Simulation summary

At the G0W0@r2SCAN level, NaAlO2 [Pna21] shows a calculated min. direct gap (G0W0, incl. SOC) of 7.44 eV and a calculated difference between the direct and fundamental band gaps (G0W0+SOC) of 0.06 eV.
At the r²SCAN level, the (001) surface plane of Co19Si8B4 [#5] shows a surface formation energy of 2.3 J m-2.
According to r2SCAN+rVV10, Ti10Sn3Sb3 [P-62m] has a largest local moment of 0.42 μB, a spontaneous magnetization of 0.09 T, a magnitude of the spin polarization at the Fermi level of 2 % and an energy of the lowest non-ferromagnetic order relative to the ferromagnetic state of 12 meV per magnetic atom.
According to r²SCAN, the (100) surface plane of Fe6SiB2 [#71] has a surface formation energy of 2.4 J m-2.
According to r²SCAN, YMgZn4 [P6/mmm] has a formation energy of -0.3 eV atom⁻¹.
At the r2SCAN+rVV10 with the gap of HSE06, with independent particles level, BiSb3O9 [#11] shows a 248 nm k value of the film of 0.50 and an index of refraction of the film at 248 nm of 2.52.
At the r²SCAN level, the (110) surface of SrHg2In2 [I4/mmm] shows a workfunction of 3.5 eV.
According to r2SCAN+U, Fe4Ti2O9 [#1] has a G of 71 GPa and a Young's modulus of elasticity of 190 GPa.
At the r²SCAN level, CaLaPt2 [#38] shows a density of 9.85 g cm⁻³, a formation energy with respect to competing phases of -27 meV atom⁻¹, a cohesive energy Ec of 5.49 eV atom⁻¹ and an electronic density of states at the Fermi level N(EF) of 0.48 per eV per atom.
At the r²SCAN level, Zn2HfO4 [#12] shows a lattice thermal conductivity along the most conductive direction at 300 K (BTE, r2SCAN) of 16.80 W/m-K.
At the r²SCAN level, MnPd4Au4 [I4/mmm] shows a product of bulk resistivity and electron mean free path of 11.2 10⁻¹⁶ Ω m², a product of bulk resistivity and mean free path along the most favourable axis of 10.7 10⁻¹⁶ Ω m², a worst-axis ρλ product of 12.3 10⁻¹⁶ Ω m² and a degree of current spin polarization (negative when minority-spin dominated) of 15 %.
At the HSE06 level, Y2HfO5 [#63] shows an aa component of the lattice thermal conductivity tensor at 300 K (phonon Boltzmann equation, DFT-HSE06) of 11.99 W/m-K, a κL along b at 300 K (BTE, HSE06) of 8.10 W/m-K, a lattice part of the thermal conductivity parallel to c at 300 K (Boltzmann transport theory, HSE06 hybrid DFT) of 12.78 W/m-K, a thermal-conductivity-weighted median phonon mean free path at 300 K from HSE06 BTE calculations of 61.3 nm, an orientation-averaged phonon thermal conductivity at 300 K excluding phonon-isotope scattering (BTE with the HSE06 hybrid functional) of 10.98 W/m-K and a 4-phonon scattering normalised by total scattering for heat-transporting modes at 300 K (phonon Boltzmann equation, HSE06 hybrid DFT) of 5.0 %.
According to r²SCAN, Na2ZrS3 [#12] has a bulk modulus of 47 GPa.
According to HSE06, CuPt-ordered Ga0.5Al0.5As [#160] has an aa component of the lattice thermal conductivity tensor at 300 K (phonon Boltzmann equation, DFT-HSE06) of 46.08 W/m-K, a κL along b at 300 K (BTE, HSE06) of 46.08 W/m-K, a lattice part of the thermal conductivity parallel to c at 300 K (Boltzmann transport theory, HSE06 hybrid DFT) of 39.23 W/m-K, a thermal-conductivity-weighted median phonon mean free path at 300 K from HSE06 BTE calculations of 217.5 nm, an orientation-averaged phonon thermal conductivity at 300 K excluding phonon-isotope scattering (BTE with the HSE06 hybrid functional) of 44.61 W/m-K and a 4-phonon scattering normalised by total scattering for heat-transporting modes at 300 K (phonon Boltzmann equation, HSE06 hybrid DFT) of 9.9 %. When Ga0.5Al0.5As (alloy, F-43m) is measured, the thermal conductivity is 11 W/(m K) (alloy).
According to r2SCAN+rVV10, the (0001) surface plane of BaGeTeO6 [#188] has an ionisation energy of 4.2 eV.
At the G0W0@PBEsol level, Pt2AuZn [#123] (start: PBEsol) shows a τe at 2 eV (G₀W₀, PBEsol starting point) of 10.2 fs, an electron λ_inel (2 eV, G₀W₀ on PBEsol) of 11.0 nm, a hole lifetime at 2 eV (G0W0 on PBEsol) of 3.7 fs, a hot-hole inelastic scattering length at 2 eV by G0W0 starting from PBEsol of 1.3 nm and an electron λ_inel (5 eV, G₀W₀ on PBEsol) of 3.2 nm.
At the r²SCAN level, K3Sr2SbO6 [#12] shows a G of 37 GPa and a Young's modulus of elasticity of 95 GPa.
According to HSE06, spinel CoCr2O4 [Fd-3m] (temperature: 300) has a 4-phonon scattering normalised by total scattering for heat-transporting modes at 300 K (phonon Boltzmann equation, HSE06 hybrid DFT) of 3.2 % and a thermal-conductivity-weighted median phonon mean free path at 300 K from HSE06 BTE calculations of 209.6 nm.
According to HSE06, BaY2O4 [Pnma] has a magnetic moment of 0.0 μ_B/atom.
At the a photodiode's simulation (drift-diffusion from r2SCAN+rVV10 and HSE06, with an input set by hand) level, alpha-Bi4(P2Se6)3 (wavelength: 630, thickness: 600, diameter: 10, bias: 0.5, gap: HSE06, bands: semilocal, electron mobility: 10) (remark: with an input set by hand) shows a photodiode 3 dB bandwidth of 1.40 GHz, a QE (λ = 630 nm) of 76 %, a bandwidth × quantum efficiency of 1.06 GHz and a saturation current density J_sat of 1165.9 A/cm².
At the an optimally tuned hybrid with spin-orbit coupling level, AlSb [F-43m] shows a calculated Eg of 1.7 eV. In experiments on AlSb (F-43m), the band gap is 1.63 eV (300 K, bulk).
According to r2SCAN+rVV10, NdAgHg [P-6m2] has a formation energy of -0.5 eV atom⁻¹.
At the r²SCAN level, the (101) surface plane of HfIrGe [#62] shows a surface formation energy of 1.9 J m-2.
At the r²SCAN level, La3MnFeS7 [#173] (remark: without scattering by spins) shows a lattice thermal conductivity κa at 300 K from r2SCAN BTE calculations of 1.48 W/m-K, a lattice thermal conductivity along the b axis at 300 K (BTE, r2SCAN) of 1.48 W/m-K, a c-axis phonon thermal conductivity κph at T = 300 K (Boltzmann transport equation, r²SCAN meta-GGA) of 2.00 W/m-K, a r2SCAN-BTE orientationally averaged lattice thermal conductivity at 300 K in the isotopically pure limit of 1.66 W/m-K and a lattice thermal conductivity along the most conductive direction at 300 K (BTE, r2SCAN) of 2.00 W/m-K.
At the HSE06 level, Cd3BeSe4 [#215] shows a BTE-calculated κ_latt in the direction of easiest heat flow at 300 K (DFT-HSE06) of 6.10 W/m-K and a HSE06 gain in phonon thermal conductivity at 300 K on removing isotope scattering of 3.78 %.
At the r2SCAN+rVV10 level, Hf4PdC3 [#194] shows a G of 113 GPa and a Young's modulus of elasticity of 287 GPa.
According to r2SCANh, ZnBe2Te3 [#9] has a calculated Eg of 2.9 eV.
According to DD-r2SCANH with spin-orbit coupling, InGeTe3 [#162] has a DD-r²SCANH direct–fundamental gap difference Eg,dir − Eg of 0.22 eV.
According to r²SCAN, LiFeSiO4 [#33] has a calculated Eg of 2.5 eV.
According to anisotropic Eliashberg theory in r2SCAN, Ni2PdSi4 [#12] (spin-orbit: if heavy) has an anisotropic Migdal–Eliashberg critical temperature Tc (r²SCAN, SOC-corrected where applicable) of 0.0 K.
At the r2SCAN+DMFT at 600 K with a fixed double counting level, Ni6GaSi [#225] (double counting: fixed, bands: r2scan, kelvin: 600) shows a relative change in ρ at one-tenth of the assumed scattering rate of 79 %.
At the HSE06 level, Hf2AgN [#194] shows a density of 12.25 g cm⁻³ and a formation energy with respect to competing phases of 102 meV atom⁻¹.